Simulation summary

trigonal ZrSn2Se4Te2 (space group P3m1, trigonal), +0.75% (0001) biaxial strain by r²SCAN+rVV10 => electronic density of states near the Fermi level (within about 0.2 eV) 0.122 states/eV per atom
RuNiSi2 (space group Cm) by r²SCAN => electronic density of states near the Fermi level (within about 0.2 eV) 0.280 states/eV per atom, mean magnitude of the group velocity on the Fermi surface 3.392 10⁵ m/s, ħω_p (directional average) 2.876 eV, ρ_0λ averaged over transport directions 25.20 10⁻¹⁶ Ω m²